Calculated properties

We ran PBEsol on NbTi2Si2 [P4/mbm, #127] (-1.5% uniaxial strain along [110]) and found that its lowest optical phonon at the zone centre (negative if imaginary) is 118.4 cm⁻¹.

When CSi7 [I-42m] is calculated with LDA, the computed smallest direct gap is 0.532 eV.

We ran LDA on CuCl3 [C2/m] (remark: not the ground state) and found that its net magnetic moment is 0.5 μB per atom.

We ran vdW-DF on PdTlRbF3Br [Pm, #6] (-1% biaxial strain in the (001) plane) and found that its computed smallest direct gap is 1.018 eV.

When SnAl3Pd2 [Pn-3m, #224] is calculated with PBEsol, the transverse speed of sound in a polycrystal is 2.537 km/s and the elastic Debye temperature is 322.6 K.

We ran r2SCAN+D3(BJ) on AlGa2SbO7 [Cm] and found that its mean electron effective mass is 0.38 electron masses.

We ran PBEsol on K4GaBr5 [I4] (+3% biaxial strain in the (001) plane, other dimensions held) and found that its energy relative to the unstrained cell is 7.302 meV/atom and its mean in-plane stress, positive in tension is 1.042 GPa.

When InIrZrMg [F-43m, #216] is calculated with PET-OMat-S (machine-learned potential), the shear modulus (Hill average) is 52.15 GPa, the Young's modulus (Hill average) is 137.8 GPa, the elastic constant C11 is 157.1 GPa, the elastic constant C12 is 114.3 GPa, the elastic constant C44 is 93.22 GPa and the Poisson's ratio (Hill average) is 0.321.

When Ga7P3N3Sb [R3m] is calculated with PBEsol, the density of states within about 0.4 eV of the Fermi level is 0.141 states/eV per atom.

We ran PBEsol on ScK2SbTe2S2 [P2/m, #10] and found that its mean electron effective mass is 0.38 electron masses.

We ran r2SCAN+D3(BJ) on Zn2BaSb [P4mm, #99] and found that its volume is 28 Å³ per atom.

When PbNa2Se2O8 [R-3m, #166] is calculated with DD-RSH-CAM, the computed smallest direct gap is 7.489 eV.

When InY2Ge [Amm2, #38] is calculated with PBEsol, the density of states within about 0.2 eV of the Fermi level is 0.686 states/eV per atom, the mean Fermi velocity is 3.493 10⁵ m/s, the shear modulus (Hill average) is 46.65 GPa, the Young's modulus (Hill average) is 115.8 GPa, the Drude plasma energy (mean over directions) is 3.290 eV and the resistivity times mean free path, ρλ (mean over directions) is 17.97 10⁻¹⁶ Ω m².

We ran HSE06+BSE on WAl2Ba3O9 [P-3m1, #164] and found that its binding energy of the lowest direct exciton is 0.804 eV and its refractive index at 589 nm with excitons is 2.144.

We ran PBEsol on AlScBa [I4/mmm, #139] and found that its volume is 31 Å³ per atom.

We ran rev-vdW-DF2 on Mg4PtAu3Ga2 [C2] (remark: doubtful: it includes the strain energy of another functional's geometry) and found that its formation energy is -0.5 eV per atom.